DFT results

Task: estimate the HSE06 on r2SCAN geometries result for InSb in F-43m (in shear on (111) along [-1-12], other stresses relaxed) (remark: on a coarse k-mesh that may miss the band edges).
Answer: band gap at the r2SCAN maximum stress 0.00 eV

Q: What does r²SCAN give for the Cl_{O}-V_{O} complex in hafnon (HfSiO4) (in the lowest form on its migration path) (remark: not checked against measurements)?
A: The minimum principal component of the elastic dipole tensor, charge state +1, Fermi level at the valence band maximum (positive for expansion) is -2.5 eV, the middle principal elastic dipole moment at charge +1, Fermi level at VBM (sign convention: positive expands the crystal) is 5.1 eV and the largest principal elastic dipole component, q = +1, Fermi level referenced to and set at the VBM (positive sign for lattice dilation) is 22.7 eV.

Q: What does HSE give for a single oxygen vacancy near the interface between (100)-oriented orthorhombic Hf0.5Zr0.5O2 and the amorphous Al2O3 beneath it (2.3 Å into the amorphous Al2O3 from interface 1, at a site bonded to 3 Al) (remark: one site in one model)?
A: The net spin polarization N↑ − N↓ in charge state +1 is 1 μB, the d_min(Al–Al) across the vacancy, q = +1 is 3.11 angstrom and the largest atomic Hirshfeld spin population, on Al, charge state +1 is 0.39 μB.

Q: What does RPBE at r2SCAN's lattice give for the Ca_{Hf}-S_{O} complex in m-HfO2 (charge +4, at a 3-fold site of O, C1 symmetry, local vibrational mode: the 2nd highest of 3) (remark: its lab check passed, but had no case like this; the structure may be metastable in r2SCAN)?
A: The ω_harm is 820 cm^-1.

Task: estimate the r2SCAN+rVV10 result for CO adsorbed on Pt(111)-(2×2)-O with 0.25 ML O in fcc hollows (coverage 0.94 per nm², reacted: CO2 (with O from the surface, unbound)) (remark: not checked against measurements; other products may be lower).
Answer: adsorption energy with surface reaction, referenced to the gas-phase molecule (exothermic negative) -2.23 eV

Task: estimate the PBE0-D3(BJ)/SMD//B3LYP-D4 result for the aqueous-phase reaction SiF3-Si(SiH3)(GeH3)2 + OH⁻ (Si–Si cleavage, SiGe cluster model) (3 further explicit waters, etchant at 1 mol/L, associative path) (remark: this method missed its lab check).
Answer: ΔG‡(25 °C, largest rise from reactants or any earlier minimum) 42.9 kJ mol⁻¹ and log10(k_Eyring/s⁻¹) per bond at 25 °C with 1 mol/L etchant 5.3

Task: estimate the HSE result for the Li_{Ga}-Li_{Ga} complex in β-Ga2O3 (charge -1, spin 1/2, on the Ga site with 4 O at a mean 1.84 Å and the Ga site with 4 O at a mean 1.84 Å, about C2 symmetry).
Answer: integrated spin density summed over all Ga sites -0.02 electrons, integrated spin density summed over all Li sites 0.00 electrons and integrated spin density summed over all O sites 1.02 electrons

Q: What does HSE06 on r2SCAN geometries give for an O atom (bonded to 2 In and 2 Ga; 3.16 Å from the defect) at an O vacancy holding one H (charge +1; as H on metal; the missing O was bonded to 3 Ga; nearest metals Ga at 1.6 Å, Ga at 2.8 Å, Ga at 2.9 Å, In at 3.1 Å and Ga at 3.5 Å) in amorphous In-Ga-O with In:Ga = 1:2 (remark: such values missed their lab check; a learned potential made the glass; the sign means little, as η is near 1)?
A: The C_Q(¹⁷O) is 1.90 MHz.

Task: estimate the DD-PBE0 on HSE06 geometries result for the F_{O}-La_{Zr} complex in ordered Hf0.5Zr0.5O2 in Pc (polar orthorhombic phase, Hf and Zr in alternate (001) planes, charge -1, spin 1/2, on the O site with 1 Hf and 2 Zr at a mean 2.11 Å, about C1 symmetry, nucleus: Zr with 6 O at 2.11 to 2.42 Å and 1 F at 2.17 Å, with the most spin) (remark: not checked against measurements; this charge is never the stable one).
Answer: quadrupolar coupling constant of ⁹¹Zr 21.6 MHz

Q: What does LAK on r2SCAN geometries give for an O atom (bonded to 2 Ga and 2 Zn at 1.88 to 2.30 Å) in amorphous Ga-Zn-O with Ga:Zn = 5:1 (defect-free, quenched sample 5) (remark: such values missed their lab check; a learned potential made the glass)?
A: The C_Q(¹⁷O) is -2.97 MHz.

Q: What does r²SCAN give for Mn diffusion via vacancies in HfB2 in P6/mmm (on Hf's site, paired with a vacancy of Hf) (remark: not checked against measurements; activation energies built on it missed their lab check)?
A: The migration barrier within the (001) plane is 5.34 eV, the upper bound on the migration barrier for three-dimensional diffusion is 8.82 eV and the highest saddle-point energy for solute jumps, relative to the most stable solute–vacancy pair is 2.32 eV.

Q: What does PBEsol on rescaled r2SCAN geometries give for an unsupported Ø 0.82 nm nanowire with [0001] axial orientation, made of Al3Ir in P6_3/mmc (27 atoms per repeat, as Al20Ir7) (remark: partly reconstructed from the ideal cut)?
A: The N(E_F) is 0.330 states/(eV atom).

Q: What does r2SCAN+rVV10 give for the reaction Si-O + HBr → Si-Br + H-O of one molecule with one Si-O bond in FSG (SiOF) with 7 at.% F (modeled as Si36F8O68) (at one 1.62 Å bond picked for a low transition state, with the attacked Si bonded to 1 F and 3 O, and the leaving O to 2 Si at an angle of 122° to the bond) (remark: this method missed its lab check on reaction energies; the glass is a bond-switching model; the attacked bond doesn't fully break)?
A: The reaction free energy (25 °C, 1 bar of each gas) is 1.08 eV, the reaction free energy (400 °C, 1 bar of each gas) is 1.64 eV and the reaction free energy (900 °C, 1 bar of each gas) is 2.36 eV.

Task: estimate the DD-r2SCAN result for Hf on Al's site next to Y on Al's site in α-Al2O3 in R-3c (in its lowest form at each charge) (remark: not checked against measurements).
Answer: (+/0) level relative to the valence band maximum 7.63 eV, pressure coefficient of the energy separation from the VBM up to the (+1/0) level 14 meV/GPa and pressure coefficient of E_C − ε(+1/0) 37 meV/GPa

Q: What does r2SCAN with semicore states give for an O atom (bonded to 3 In and 1 Ga at 1.86 to 2.45 Å) in amorphous In-Ga-O with In:Ga = 3:1 (defect-free, quenched sample 7) (remark: such values missed their lab check; a learned potential made the glass)?
A: The C_Q(¹⁷O) is 2.46 MHz.

Q: What does HSE06 (relaxed in HSE06) + transition-state theory with r2SCAN prefactors give for amorphous indium silicon oxide (In:Si = 5:1 in atomic ratio) with interstitial hydrogen (155-atom sample no. 1) (remark: a learned potential made the glass; the activation energy is too high, to judge by measurements on In-Ga-Zn oxides)?
A: The activation energy for defect diffusion (charge +1, 100–400 °C) is 1.12 eV and the log10 of the frequency factor D_0 for diffusion in cm²/s, charge +1, 100–400 °C is -2.1.

Task: estimate the r²SCAN result for the Re_{Zn} defect in ordered Mg0.25Zn0.75Se in P-43m (an ordered alloy) (remark: the spin is unsure).
Answer: μ_Re in the PAW sphere at defect charge state q = -1 3.19 μB

Task: estimate the PBEsol ΔSCF on r2SCAN+rVV10 geometries result for a surface Ta atom (bonded to 3 N, and to O of the adsorbate; level with the adsorbate-free surface's top heavy atom) beside reacted MeOH (split into CH3O (on Ta) and H (on Ta)) on bare θ-TaN(0001), ending in Ta (coverage 1.12 per nm²) (remark: its lab check passed, but had no case like this; the surface is metastable, as it has a lower form; its calibration, in a metal, may not carry over; other products may be lower).
Answer: Ta 4f7/2 binding energy (referenced to the Fermi level, calibrated to one measured line) 22.84 eV

Task: estimate the r²SCAN result for antipolar orthorhombic (Pbca) Hf0.5Zr0.5O2 with Ca on 6.25% of the cation sites and compensating vacancies on 3.12% of the O sites (clamped to the polar phase's (001) plane at 0% biaxial strain, in its own lowest orientation, one quasi-random Hf15Zr15Ca2O62 cell) (remark: not checked against measurements).
Answer: shortest axis of the pseudocubic unit cell 5.056 angstrom, middle pseudocubic lattice parameter 5.107 angstrom and longest cell edge in the pseudocubic setting 5.272 angstrom

Q: What does HSE give for the F_{O}-Y_{Zr} complex in ZrSiO4 in I4_1/amd (charge +1, spin 1/2, about C1 symmetry, nucleus: F with 1 Si at 1.66 Å, 1 Y at 2.34 Å and 1 Zr at 2.57 Å, part of the defect, 3.02 Å from the atom with the most spin)?
A: The integrated spin magnetization in the atom's Voronoi volume is 0.001 electrons and the PAW-sphere p spin population of the atom is 0.001 electrons.

Task: estimate the r2SCAN on HSE06 geometries result for the Ga_{Si}-K_{i} complex in alpha-quartz SiO2 in P3_221 (charge +1, spin 1/2, about C1 symmetry, nucleus: K with 8 O at 2.42 to 3.07 Å, part of the defect, 3.27 Å from the atom with the most spin) (remark: HSE06, which gave the structure, may spread the hole too far).
Answer: e²qQ/h of ³⁹K -5.64 MHz and integrated spin magnetization in the atom's Voronoi volume -0.001 electrons

Task: estimate the r²SCAN result for an In atom (bonded to 6 O; to 5 O without the defect; 2.47 Å from the defect) at interstitial H (charge -1; as a hydroxyl; nearest metals Ga at 2.4 Å, In at 2.5 Å, In at 2.6 Å, Ga at 3.1 Å and In at 3.2 Å) in amorphous In-Ga oxide (In:Ga = 1:1) (remark: not checked against measurements; a learned potential made the glass; metals trap two of the electrons, and in HSE06 such forms are almost never as stable as charge +1; includes a lasting rearrangement of the glass; without the cell's charged background, about 0.2 eV higher per unit of positive charge; with the core hole its sign may differ).
Answer: initial-state In 1s core-level binding energy shift relative to the In average in the defect-free film 0.15 eV and defect-induced initial-state shift in the In 1s binding energy of the same atom -0.14 eV

Q: What does r²SCAN give for dissolved Sc in Mo in Im-3m (remark: this method missed its lab check on differences between solutes)?
A: The activation energy for vacancy-mediated diffusion at equilibrium, referenced to the most stable site is 4.42 eV.

Q: What does RPBE//rev-vdW-DF2 give for the reaction RuCl2(CO)3* → RuCl(CO)3* + Cl* on Ru(0001) precovered with 11.8 Si per nm² (1.02 nm² cell) (remark: the layer has a lower arrangement that the search missed; an earlier saddle may be higher)?
A: The TS energy vs. gas-phase reactant is -1.90 eV and the transition-state energy relative to that on the clean surface, both referenced to the gas phase is 0.78 eV.